crystal	space group	system	functional	remark	result
O dangling bond with one Si backbond near the interface of SiO2 on Si0.5Ge0.5(001) pseudomorphic to Si	-	5.3 Å into the amorphous SiO2 from interface 1, total charge 0, reaction: O-H → bare O + H on a nearby anion	r2SCAN + transition-state theory with a kT/h prefactor	one path at one site in one model; not checked against measurements	log10 of the zero-point-corrected forward rate per second (at 125 °C) -22.5; log10 of the zero-point-corrected forward rate per second (at 400 °C) -7.8; log10 of the zero-point-corrected reverse rate per second (at 125 °C) 8.4; log10 of the zero-point-corrected reverse rate per second (at 400 °C) 10.5
Ge	-	pair made of a substitutional Al impurity and a substitutional Bi impurity, at the measured lattice, charge 0, C3v symmetry	PBEsol	-	mean distance from Al to 3 Ge neighbours (for the defect's Al, 64-site cell, one k-point) 2.413 Å
an extra Co atom in amorphous Na2Si2O5	-	charge +2, Fermi level at mid-gap, mean over cells' lowest sites	r2SCAN+rVV10 on r2SCAN geometries	not checked against measurements; a learned potential made the glass	solution energy (against bulk Co) 1.12 eV; solution energy (against a free Co atom) -3.77 eV
monoclinic HfO2	P2_1/c	Rh dopant on a Hf site, charge +2, spin 3/2, about C1 symmetry, nucleus: O with 1 Rh at 1.90 Å and 2 Hf at 2.13 Å, 1.9 Å from the atom with the most spin	HSE06	a lower, rearranged state exists	principal ¹⁷O hyperfine value (smallest in size) 2.25 MHz; principal ¹⁷O hyperfine value (middle in size) 4.59 MHz; principal ¹⁷O hyperfine value (largest in size) -20.1 MHz; core-polarization part of the isotropic ¹⁷O hyperfine coupling 5.25 MHz
TS3 (aq.) of HF2⁻/NH4⁺ etching of the Ti-O bond in cluster Ti(OH)3-OTi(OH)3 modelling TiO2	-	3 further explicit waters, etchant at 1 mol/L, its parts already together, a path on which the metal first binds the new group; at this point: H transfer	ωB97M-V/SMD//B3LYP-D4	-	Ti-O Wiberg bond order (bond to the leaving group) 0.63; intrinsic atomic orbital charge on the central Ti 1.48 e; intrinsic atomic orbital charge on the leaving O -0.85 e
amorphous phase of In-Ga-Zn-O with 1:1:4 cation stoichiometry	-	O atom (bonded to 2 In and 2 Zn; 2.97 Å from the defect) at an O vacancy (charge 0; the missing O was bonded to 2 In and 2 Zn; nearest metals In at 1.5 Å, Zn at 1.8 Å, Zn at 2.2 Å, Ga at 3.0 Å and In at 3.1 Å)	LAK on r2SCAN geometries	such values missed their lab check; a learned potential made the glass	quadrupole coupling C_Q of ¹⁷O 2.60 MHz
fluorine-terminated rutile GeO2(110), terminal F 5.6 nm⁻², bridging F 5.6 nm⁻²	-	etch step *GeF + HCl(g) → *GeF-Cl + H (on 1 O) (HCl splitting its H-Cl bond), 1.07 nm² cell	RPBE//r2SCAN+rVV10	not checked against measurements; sensitive to the slab's thickness	adsorption energy before reaction (negative if bound) 0.03 eV
TiSi	Pnma	free-standing 1.45 nm thick (010) film, 8 atomic layers, 300 K, current along [001]	PBEsol on rescaled r2SCAN geometries	not checked against measurements	ballistic conductance per width (Fermi level shifted by -0.2 eV) 4.68 G₀/nm; ballistic conductance per width (Fermi level shifted by -0.1 eV) 3.61 G₀/nm; ballistic conductance per width (Fermi level shifted by +0.1 eV) 6.12 G₀/nm; ballistic conductance per width (Fermi level shifted by +0.2 eV) 7.59 G₀/nm